Simulation summary

rhombohedral Ca2 Cl6 In1 K1 (space group R3) by TPSSh → computed minimum vertical band gap 4.605 eV
tetragonal Ag1 Hf1 Zn4 (space group P4/mmm) by PET-MAD-S 1.6 (machine-learned potential) → formation energy per atom -0.12 eV per atom
monoclinic Mo2 S1 Te5 W1 (space group Cm) by BEEF-vdW → formation energy per atom -0.27 eV per atom
hexagonal Cl2 I1 Na1 (space group P6<sub>3</sub>/mmc) by GAM → ε(0) 10.0
γ′-TiCo<sub>3</sub>, -3.6% (111) biaxial strain, out-of-plane dimension fixed by r2SCAN+rVV10 (remark: doubtful) → mean density of states in a window of roughly ±0.2 eV centred on E<sub>F</sub> 0.800 states/eV per atom, average electron speed at the Fermi level 2.957 10⁵ m/s, spin polarization P close to the Fermi level -90.92 %, largest on-site spin moment 1.193 μB
Ga2PAs (space group P3m1), +1% biaxial strain in the (0001) plane, other dimensions held by LDA → computed minimum vertical band gap 0.614 eV; vs measured: GaP0.5As0.5 (alloy, F-43m): smallest direct gap 2.04 eV (polycrystal, 1e+17 carriers per cm³, 300 K, electroreflectance)
orthorhombic Al1 Ga2 In4 P7 (space group Imm2) by HSE06 → highest Γ-point phonon frequency of the simulation cell 435.4 1/cm, mixing energy relative to Ga<sub>2</sub>Al<sub>5</sub>P<sub>7</sub> and Ga<sub>2</sub>In<sub>5</sub>P<sub>7</sub> in the Imm2 structure -0.729 meV/atom
orthorhombic Ag1 Ti1 (space group Pmma), biaxial ε<sub>∥</sub> = -2.4%, (010) plane by r²SCAN → lowest optical-branch frequency at the BZ center (negative for an imaginary mode) 94.03 1/cm